First-principles data

## third transition state in the aqueous cleavage of the Si-H bond of Si(OH)3-H by NH2O⁻, 3 further explicit waters, etchant at 1 mol/L, associative path; at this point: H transfer
ωB97M-V/SMD//B3LYP-D4 results
intrinsic atomic orbital charge on the central Si: 1.91 e
intrinsic atomic orbital charge on the leaving H: -0.46 e

## amorphous HfO2 bearing 6.7 fluorine atoms per square nanometer, surface F atom (bonded to Hf; accepting an H bond from O; 1.6 Å below the adsorbate-free surface's top heavy atom) beside intact adsorbed iPrOH, adsorbate coverage of 0.84 per nm²
HSE06 ΔSCF on r2SCAN+rVV10 geometries results
remark: its lab check passed, but had no case like this; one small patch, and a learned potential made the glass; the surface is metastable, as it has a lower form; a bond of the surface opens
core-level F 1s binding energy (from the vacuum level of the adsorbate-free surface, calibrated to one measured line): 690.76 eV

## one Na atom on free-standing graphene with a single C vacancy, at 4% biaxial tension
RPBE on r2SCAN+rVV10 geometries results
remark: not checked against measurements
barrier to pass through the sheet from where it lands: 4.34 eV

## cubic yttrium oxide (Ia-3), N_{O}–v_{Y} center, charge -3, spin 1/2, on the Y site with 6 O at a mean 2.28 Å, about C1 symmetry, nucleus: Y with 5 O at 2.12 to 2.40 Å and 1 N at 2.31 Å, 2.31 Å from the atom with the most spin
r2SCAN on HSE06 geometries results
net spin on the atom (in its Voronoi cell): 0.008 electrons

## β-Si3N4 (0001) surface without adsorbates, C atom (in C10H29N5Ta; bonded to 3 H and N; C-N 1.51 Å; one of 2 alike) of reacted Ta(NMe2)5 (split into C8H23N4Ta (on N and Si), H (on N) and C2H6N (on Si)), adsorbate coverage of 0.67 per nm²
HSE06 ΔSCF on r2SCAN+rVV10 geometries results
remark: its lab check passed, but had no case like this; the surface is metastable, as it has a lower form; other products may be lower
core-level C 1s binding energy (from the vacuum level of the adsorbate-free surface, calibrated to one measured line): 290.39 eV

## hydroxylated rutile SnO2(110) with surface densities of 4.7 terminal and 4.7 bridging OH per nm², In atom (in C2H6In; bonded to 2 C, and to 2 O of the surface) of the adsorbed product of the step O-H* + InMe3 → O-InMe2* + CH4, adsorbate coverage of 0.78 per nm²
r2SCAN ΔSCF on r2SCAN+rVV10 geometries results
remark: its lab check passed, but had no case like this; its calibration, in a metal, may not carry over; the product may have lower forms
core-level In 3d5/2 binding energy (from the vacuum level of the adsorbate-free surface, calibrated to one measured line): 449.87 eV

## monoclinic Hf0.5Zr0.5O2 (P21/c) with uncompensated O vacancies on 1.56% of O sites, on a (111) polar-phase template at -2% epitaxial strain, in its own energetically favored orientation, one Hf16Zr16O63 quasirandom configuration
GGA-PBEsol results
remark: not checked against measurements; the monoclinic phase is strongly distorted
energy relative to the polar Pca21 film: 6.6 meV per formula unit

## In2O3 (amorphous), In atom (bonded to 6 O; 2.78 Å from the defect) at interstitial H (charge -1; as a hydroxyl; nearest metals In at 2.6 Å, In at 2.7 Å, In at 2.8 Å, In at 3.5 Å and In at 3.6 Å)
r²SCAN results
remark: such values missed their lab check, which had only other elements; a learned potential made the glass; the structure isn't a minimum in HSE06; it may ionize in a larger cell; metals trap two of the electrons, and in HSE06 such forms are almost never as stable as charge +1; includes a lasting rearrangement of the glass
quadrupole coupling C_Q of ¹¹⁵In: 251 MHz
field-gradient asymmetry η: 0.35

## InGaZnO4 (amorphous), Ga atom (neighbours O at 1.91, 1.93, 2.05, 2.07 and 2.13 Å; H at 1.62 Å; nearest metal In at 2.97 Å; 1.62 Å from the defect) at an O vacancy with one H 3.5 Å away (charge -1; as H on metal; the missing O was bonded to 3 In and 1 Ga; the metals nearest to the vacant site are In at 1.6 Å, In at 1.8 Å, In at 2.2 Å, Zn at 3.5 Å and Ga at 3.6 Å)
LAK ΔSCF on r2SCAN geometries results
remark: not checked against measurements; a learned potential made the glass; metals trap two of the electrons, and in HSE06 such forms are almost never as stable as charge +1; without the cell's charged background, about 0.2 eV higher per unit of positive charge
core-level Ga 2p binding-energy shift (relative to its element's mean in the defect-free film): -0.40 eV

## clean (10-10) surface of AlN, surface Al atom (bonded to 3 N, and to C of the adsorbate; 0.1 Å above the adsorbate-free surface's top heavy atom) beside reacted AlEt3 (split into C4H10Al (on Al and N) and C2H5 (on Al)), adsorbate coverage of 1.08 per nm²
r2SCAN ΔSCF on r2SCAN+rVV10 geometries results
remark: its lab check passed, but had no case like this; its calibration, in a metal, may not carry over; other products may be lower
core-level Al 2p3/2 binding energy (from the vacuum level of the adsorbate-free surface, calibrated to one measured line): 77.51 eV

## hafnium nitride (Fm-3m), La impurity, Δμ_i ≤ 0 and vacancy E_f ≥ 0 as the only bounds on the rich limits, no limits from other compounds
RPBE on r2SCAN geometries results
remark: the same calculation in r2SCAN missed its lab check
equilibrium activation energy of diffusion by Hf vacancies, from its most stable site (Hf-rich): 4.89 eV
equilibrium activation energy of diffusion by Hf vacancies, from its most stable site (N-rich): 4.12 eV

## 4H-silicon carbide, pair made of a Si-on-C antisite defect and a vanadium atom occupying a Si lattice site, 4H polytype, charge 0, spin 1/2, on the quasi-cubic site of C and the quasi-cubic site of Si, about C1 symmetry, nucleus: Si with 3 Si at 2.18 to 2.19 Å and 1 V at 2.28 Å, part of the defect, 2.28 Å from the atom with the most spin
HSE06 results
net spin on the atom (in its Voronoi cell): -0.014 electrons
net s spin on the atom (in its PAW sphere): -0.005 electrons
net p spin on the atom (in its PAW sphere): -0.014 electrons
net d spin on the atom (in its PAW sphere): 0.005 electrons

## amorphous In-Zn oxide (In:Zn = 5:1), O atom (neighbours Zn at 1.98 Å (which has 4 O), In at 2.11 Å (5 O), In at 2.22 Å (6 O), In at 2.26 Å (4 O); 2.67 Å from the defect) at an O vacancy holding one H (charge +1; as H on metal; the missing O was bonded to 4 In; nearest metals In at 2.0 Å, In at 2.4 Å, In at 2.4 Å, In at 2.9 Å and In at 3.4 Å)
r2SCAN ΔSCF results
remark: not checked against measurements; a learned potential made the glass; without the cell's charged background, about 0.2 eV higher per unit of positive charge
core-level O 1s binding-energy shift (relative to its element's mean in the defect-free film): 0.67 eV

## amorphous 2:3:1 indium-gallium-zinc oxide, O atom (of a hydroxyl; neighbours In at 2.19 Å (which has 6 O), In at 2.20 Å (6 O), In at 2.32 Å (5 O); H at 1.005 Å; 1.01 Å from the defect) at interstitial H (charge +1; as a hydroxyl; nearest metals Ga at 2.6 Å, Zn at 2.6 Å, In at 2.7 Å, In at 2.7 Å and In at 2.7 Å), broadening = 1 eV, energy calibrated to expt. ZnO peak
r2SCAN with a full core hole results
remark: such values missed their lab check; a learned potential made the glass; the structure isn't a minimum in HSE06; includes a lasting rearrangement of the glass
onset of the O K-edge absorption (where the cross-section reaches 0.25 Mb): 533.18 eV
centroid of the O K-edge absorption (over 528 to 548 eV): 539.43 eV
peak energy of the O K-edge absorption (1st of 3 peaks): 534.3 eV
peak energy of the O K-edge absorption (2nd of 3 peaks): 539.3 eV
peak energy of the O K-edge absorption (3rd of 3 peaks): 545.1 eV

## Si3Ge (P-4m2) with Bi on 1.04% of the Si sites (3.8×10²⁰ cm⁻³), ordered alloy, periodic array of neutral dopants, site beside 2 Si and 2 Ge, at the undoped r2SCAN lattice, site symmetry mm2, no spin-orbit coupling
r²SCAN results
remark: not checked against measurements; another form is close in energy, and other methods may prefer it
Fermi level above the conduction band edge (undoped host with as many electrons in rigid bands): 0.299 eV
density of states at the Fermi level (undoped host with as many electrons in rigid bands): 3.1e+21 per eV per cm³

## InAs (F-43m) with Hg on 1.56% of the In sites (2.8×10²⁰ cm⁻³), periodic array of neutral dopants, at the undoped r2SCAN+rVV10 lattice, no spin-orbit coupling
r²SCAN results
remark: not checked against measurements
dopant scattering potential for holes (rms matrix element times cell volume, between states 0.45 Å⁻¹ apart and 0.17 eV from the band edge): 71 eV Å³

## zinc selenide, P_{Se} defect, minimum-energy configuration at every charge state
DD-r2SCAN results
remark: not checked against measurements
relaxation volume (charge -1, Fermi level at the valence band top): -5.0 Å³
relaxation volume (charge -1, Fermi level at the conduction band bottom): -16.2 Å³
slope of the formation energy with tensile biaxial strain in the (001) plane (charge -1, Fermi level at the valence band top): 17 meV/%
slope of the formation energy with tensile strain under uniaxial stress along [110] (charge -1, Fermi level at the valence band top): 9 meV/%

## layered hexagonal (held flat) AlN with Zn on 8.33% of the cation sites and Sn on 8.33% of the cation sites, stress-free, one quasi-random Al40Zn4Sn4N48 cell
r2SCAN+rVV10 results
remark: not checked against measurements
lattice constant a: 3.325 Å
lattice constant c: 4.286 Å

## single TiOBr2 sheet adopting the NbOI2 crystal structure, in a form with the cell's two metals shifted opposite ways, on its own relaxed lattice
r²SCAN results
remark: not checked against measurements
energy relative to the polar form: 2.24 meV per 8-atom cell

## sinoite (disilicon dinitride oxide), Mn_{Si} defect, charge -1, spin 2, about C1 symmetry, nucleus: Si with 1 O at 1.63 Å and 3 N at 1.68 to 1.73 Å, 2.96 Å from the atom with the most spin
PBEsol on HSE06 geometries results
net spin on the atom (in its Voronoi cell): 0.014 electrons

## dinickel silicide (Pnma), Ag_{Si} defect
PBEsol on r2SCAN geometries results
remark: not checked against measurements
solution energy (against bulk Ag and bulk Si): 2.59 eV

## ordered Hf0.5Zr0.5O2 (Pc), Y_{Hf}–H_{i} center, polar orthorhombic phase, Hf and Zr in alternate (001) planes, charge 0, atom: Y with 7 O at 2.15 to 2.34 Å, part of the defect
HSE06 ΔSCF on r2SCAN geometries results
remark: such values missed their lab check, which had only other elements
core-level Y 3d binding-energy shift (relative to Y on Hf's site at charge -1): 0.27 eV

## an O vacancy near the interface of HfO2/SiO2 on Si0.5Ge0.5(001) strained to Si, 0.3 Å into the Si0.5Ge0.5 from interface 1, the upper (001) face of Si0.5Ge0.5 against SiO2, total charge 0, reaction: Si-Si + HF → Si-F + H-Si
HISS results
remark: one path at one site in one model; an end point may not be fully relaxed; not checked against measurements
reaction energy (final less initial state): -0.73 eV

## niobium phosphide (I41md), freestanding (112) thin film (t = 0.66 nm), 6-atomic-layer slab with inequivalent surfaces, ordered N overlayer adsorbed on the Nb-terminated top at a coverage of 3.4 atoms nm⁻², current in the [11-1] direction at 300 K
PBEsol on rescaled r2SCAN geometries results
remark: not checked against measurements; functionals differ widely on its moments; very sensitive to the Fermi level
ballistic conductance per width: 1.91 G₀/nm
ballistic conductance per cross-sectional area: 0.228 ×10¹⁵ S/m²
ratio to the bulk's ballistic conductance per area: 5.92
ratio to the bulk's conductivity (at the same constant relaxation time): 2.94
ratio to the clean film's ballistic conductance (along the same crystal direction): 0.561